DFT results

Mo3Al [Pm-3n, no. 223], aluminum-site vacancy (V_Al) | RPBE (remark: the same calculation in r2SCAN missed its lab check on diffusion in compounds) | diffusion barrier: 3.75 eV | diffusion activation energy Q, E_f + E_m, stoichiometric composition at 300 °C: 6.67 eV
low-density amorphous InGaZnO4 (4.75 g/cm³), O atom (bonded to 1 In and 2 Zn at 1.86 to 2.00 Å), quenched, defect-free, sample ID 6 | r2SCAN meta-GGA (remark: such values missed their lab check; a learned potential made the glass) | NQCC C_Q for ¹⁷O: 4.71 MHz | quadrupole asymmetry parameter η: 0.77
BCl3 adsorbed on Si0.5Ge0.5(100)-(2×1), with one H on each dimer atom, coverage 0.82 per nm², intact | RPBE-D3//r2SCAN+rVV10 (remark: not checked against measurements; one random arrangement of the alloy) | E_slab+ads − E_slab − E_ads,free: -0.28 eV
originally bare m-HfO2(-111) slab with 5.3 S atoms/nm² substituted on O sites, 1.31 nm² supercell | r2SCAN+rVV10 | mean Bader charge of added S bonded to 2 Hf: -1.07 e | mean bonded S-Hf interatomic distance, added S attached to 2 Hf: 2.440 Å
single-silanol-terminated (101) surface of α-cristobalite SiO2 with a hydroxyl density of 4.9 nm⁻², etch step (*O)Si(OH)3 + H2O(g) → *OH + Si(OH)4(g) (H2O breaking the last Si-O back bond; once the site has reacted with 2 H2O), cell area 1.63 nm² | transition-state theory on rev-vdW-DF2//r2SCAN+rVV10 (remark: r2SCAN+rVV10 missed its lab check on barriers; a higher saddle may lie on the way) | log10 of the elementary-step rate per free surface site in s⁻¹ from the gas at p = 1 Torr and T = 250 °C: -6.4 | log10 of the elementary-step rate per free surface site in s⁻¹ from the gas at p = 1 Torr and T = 600 °C: -3.0 | log₁₀ of the surface reaction rate constant k (s⁻¹) from the adsorbed state at 25 °C: -13.1 | log₁₀ of the surface reaction rate constant k (s⁻¹) from the adsorbed state at 250 °C: -1.9 | log₁₀ of the surface reaction rate constant k (s⁻¹) from the adsorbed state at 600 °C: 4.1
H2S on an otherwise clean Ag(111) surface, molecular adsorption, coverage 0.87 nm⁻² | rev-vdW-DF2 | d_min(S_ads-Ag_surf): 2.77 Å
cyclo[CH(O)CH2CHCHCHCHCH2CH] adsorbed on Cu(111) | optB88-vdW//rev-vdW-DF2 (remark: the same calculation in rev-vdW-DF2 missed its lab check) | formation energy relative to H2O(g), CH4(g) and H2(g): 9.11 eV
Mo + Os system (two neutral atoms in free space), lowest state found, referenced to the free atoms | scalar-relativistic CCSD(T) (remark: not checked against measurements; lacks spin-orbit coupling, which matters here; less sure, as one determinant describes the pair poorly) | potential energy of interaction with the atoms 1.1 Å apart: 134.7 eV | potential energy of interaction with the atoms 1.6 Å apart: 4.642 eV | potential energy of interaction with the atoms 1.8 Å apart: -1.846 eV
CCHCCHCHCC adsorbed on Ru(10-11) | rev-vdW-DF2 (remark: this method missed its lab check) | formation energy relative to CH4(g) and H2(g): 6.08 eV
the gas-phase reaction GaMe3 + HF → GaMe2F + CH4 | CCSD(T)//PBE0-D3(BJ) | ΔH_298K for the reaction: -119.4 kJ mol⁻¹
atomic F adsorbed on bare C54-TiSi2(001), coverage 0.64 per nm² | r2SCAN+rVV10 (remark: the thin slab distorts; the surface is metastable, as it has a lower form) | energy cost of deforming the surface to its adsorbed geometry: 0.27 eV | adsorbate-surface interaction energy E_int at the adsorbed geometry: -5.96 eV | nonlocal correlation contribution to the adsorption energy (dispersion): -0.05 eV | ΔZPE_ads: 0.05 eV | highest harmonic wavenumber of the adsorbate: 654 cm-1
TiSi [Pnma, no. 62], carbon hopping between interstitial positions | PBEsol on rescaled r2SCAN geometries (remark: not checked against measurements; reaching this path from the most stable site may cost more) | activation energy for migration along [010] neglecting zero-point energy: 1.56 eV | activation energy for migration parallel to [010] including r2SCAN zero-point energy: 1.55 eV
wet-etch step in which aqueous F⁻ breaks the Ge-Si bond of the SiGe cluster model GeH3-SiH3, 3 more waters included explicitly, 1 mol dm⁻³ etchant, proceeds directly with no adduct | ωB97M-V/SMD//B3LYP-D4 (remark: this method missed its lab check; the change with temperature is unreliable; ωB97M-V's barriers for Ge and SiGe are far above those from measured etch rates) | maximum Gibbs energy rise from the reactants or any minimum to a later transition state at 80 °C: 171.9 kJ mol⁻¹ | log10(k_Eyring/s⁻¹) per bond at 80 °C with 1 mol/L etchant: -12.6
AlN (wurtzite), Gd content 16.7% of cation sites, (0001) layer biaxially strained by +1%, one quasi-random Al40Gd8N48 structure, one polar domain | DFT (PBEsol) (remark: not checked against measurements) | piezoelectric stress constant e33: 1.92 C/m2 | piezoelectric stress constant e31: -0.68 C/m2 | piezoelectric stress constant e15: -0.34 C/m2 | e31,f: -1.51 C/m2
otherwise H-covered Si(001) with a (2×1) reconstruction, reaction Si4H10(g) → Si2H5* + Si2H5* (dissociative adsorption) at the two atoms of one dimer (bare Si and bare Si), 2.36 nm² supercell | transition-state theory on HSE06-D3(BJ)//r2SCAN+rVV10 (remark: r2SCAN+rVV10 missed its lab check on barriers; a lower path may exist) | log10 k (s⁻¹) for barrier crossing from the adsorbed state, 800 °C: 8.7 | log10 k (s⁻¹) for barrier crossing from the adsorbed state, 1000 °C: 9.5
Co(CH2CHCH2)(CO)3 + AlH3 → CoH(CO)3 + AlH2(CH2CHCH2) ligand-exchange transition state in the gas phase, reaction path with spin multiplicity 1 | ωB97X-D3(BJ) | length of the developing aluminum–carbon bond: 2.43 Å | BO_Mayer(Al–C) of the forming bond: 0.31